Calculated properties

GaN, defect pair of a Be-for-Ga substitution and a F-for-N substitution, in its lowest form at each charge by DFT (r2SCAN) (remark: not checked against measurements) => relaxation volume (charge -1, Fermi level at the valence band top) -2.2 Å³, relaxation volume (charge -1, Fermi level at the conduction band bottom) -7.9 Å³, slope of the formation energy with tensile biaxial strain in the (001) plane (charge -1, Fermi level at the valence band top) 63 meV/%, slope of the formation energy with tensile strain under uniaxial stress along [100] (charge -1, Fermi level at the valence band top, minimum over orientations) -44 meV/%, slope of the formation energy with tensile strain under uniaxial stress along [100] (charge -1, Fermi level at the valence band top, maximum over orientations) 152 meV/%
3C-SiC [F4̄3m], Au-for-Si substitution, in its lowest form at each charge by DFT (r2SCAN) (remark: the spin is unsure; not checked against measurements) => relaxation volume (charge -1, Fermi level at the valence band top) 9.3 Å³, relaxation volume (charge -1, Fermi level at the conduction band bottom) 9.8 Å³, slope of the formation energy with tensile biaxial strain in the (001) plane (charge -1, Fermi level at the valence band top) -179 meV/%, slope of the formation energy with tensile strain under uniaxial stress along [110] (charge -1, Fermi level at the valence band top, minimum over orientations) -108 meV/%, slope of the formation energy with tensile strain under uniaxial stress along [110] (charge -1, Fermi level at the valence band top, maximum over orientations) -82 meV/%
α-quartz SiO2 [P3221], Zr on Si's site next to interstitial O, in its lowest form at each charge by hybrid DFT (HSE06) (remark: not checked against measurements) => relaxation volume (charge -1, Fermi level at the valence band top) 33.3 Å³, relaxation volume (charge -1, Fermi level at the conduction band bottom) 16.5 Å³
β-Ga₂O₃, defect pair of a Fe-for-Ga substitution and a Mg-for-Ga substitution, in its lowest form at each charge by DFT (r2SCAN) (remark: not checked against measurements) => relaxation volume (charge +1, Fermi level at the valence band top) -1.2 Å³, relaxation volume (charge +1, Fermi level at the conduction band bottom) 6.0 Å³
Ge, defect pair of a S substitutional and an interstitial O atom, in its lowest form at each charge by DFT (r2SCAN) => relaxation volume (charge +2, Fermi level at the valence band top) 17.2 Å³, relaxation volume (charge +2, Fermi level at the conduction band bottom) 32.1 Å³, slope of the formation energy with tensile biaxial strain in the (001) plane (charge +2, Fermi level at the valence band top, minimum over orientations) -103 meV/%, slope of the formation energy with tensile biaxial strain in the (001) plane (charge +2, Fermi level at the valence band top, maximum over orientations) -99 meV/%, slope of the formation energy with tensile strain under uniaxial stress along [110] (charge +2, Fermi level at the valence band top, minimum over orientations) -89 meV/%, slope of the formation energy with tensile strain under uniaxial stress along [110] (charge +2, Fermi level at the valence band top, maximum over orientations) -9 meV/%
polar orthorhombic HfO₂ [Pca2₁], defect pair of a Ta-for-Hf substitution and an Y-for-Hf substitution, in its lowest form at each charge by DFT (r2SCAN) (remark: not checked against measurements) => relaxation volume (charge -1, Fermi level at the valence band top) 6.2 Å³, relaxation volume (charge -1, Fermi level at the conduction band bottom) 4.4 Å³
α-Al₂O₃ [R3̄c], interstitial C atom, in its lowest form at each charge by DFT (r2SCAN) (remark: not checked against measurements) => relaxation volume (charge 0) 11.9 Å³, slope of the formation energy with tensile biaxial strain in the (001) plane (charge 0) -352 meV/%, slope of the formation energy with tensile strain under uniaxial stress along [100] (charge 0, minimum over orientations) -169 meV/%, slope of the formation energy with tensile strain under uniaxial stress along [100] (charge 0, maximum over orientations) -52 meV/%
diamond cubic Si [Fd-3m], Pd on Si's site next to interstitial H, in its lowest form at each charge by DFT (r2SCAN) (remark: the spin is unsure) => relaxation volume (charge -1, Fermi level at the valence band top) 0.4 Å³, relaxation volume (charge -1, Fermi level at the conduction band bottom) 3.2 Å³, slope of the formation energy with tensile biaxial strain in the (001) plane (charge -1, Fermi level at the valence band top, minimum over orientations) -55 meV/%, slope of the formation energy with tensile biaxial strain in the (001) plane (charge -1, Fermi level at the valence band top, maximum over orientations) 36 meV/%, slope of the formation energy with tensile strain under uniaxial stress along [110] (charge -1, Fermi level at the valence band top, minimum over orientations) -63 meV/%, slope of the formation energy with tensile strain under uniaxial stress along [110] (charge -1, Fermi level at the valence band top, maximum over orientations) 75 meV/%